Computed values

RPBE predicts that In2O3 in Pnma, No. 62 (remark: doubtful: it includes the strain energy of another functional's geometry) has an enthalpy of formation of -1.14 eV per atom. In experiments on In2O3 (C-M2O3 type, Ia-3), the formation enthalpy is -926 kJ/mol (298 K).
PBE+rVV10L gives W2S3Se in P21/m (remark: doubtful: it includes the strain energy of another functional's geometry) an enthalpy of formation of -0.80 eV per atom.
PET-MAD-S 1.6 (machine-learned potential) predicts that orthorhombic SnF2 (remark: doubtful: it includes the strain energy of another functional's geometry) has an enthalpy of formation of -2.40 eV per atom. Experiment gives SnF2 (monoclinic, C2/c) a formation enthalpy of -649 kJ/mol.
vdW-DF gives Ni2PtCo in R-3m, No. 166 an enthalpy of formation of 0.00 eV per atom.
r2SCAN gives Sr2Zr2Ir4Ga in C2/m (remark: doubtful: it includes the strain energy of another functional's geometry) an enthalpy of formation of -0.56 eV per atom.
PBE gives FePb2H6 in Fm-3m, No. 225 an enthalpy of formation of 0.19 eV per atom.
revTPSS gives NbHf2TiSi8 in Pmm2, No. 25 (remark: doubtful: it includes the strain energy of another functional's geometry) an enthalpy of formation of -0.65 eV per atom.
RPBE gives FeCoBi2O6 in R3, No. 146 (remark: doubtful: it includes the strain energy of another functional's geometry) an enthalpy of formation of -0.95 eV per atom.
RPBE gives Mg2C2O3S3 in C2, No. 5 an enthalpy of formation of -1.03 eV per atom.
PBE+D3(BJ) predicts that RhP4 in Immm, No. 71 has an enthalpy of formation of -0.01 eV per atom.
LAK predicts that IrCo3Si4 in R3, No. 146 (remark: doubtful: it includes the strain energy of another functional's geometry) has an enthalpy of formation of -0.32 eV per atom.
LDA gives PdIrSi2 in Pmn21, No. 31 (remark: doubtful: it includes the strain energy of another functional's geometry) an enthalpy of formation of -0.68 eV per atom.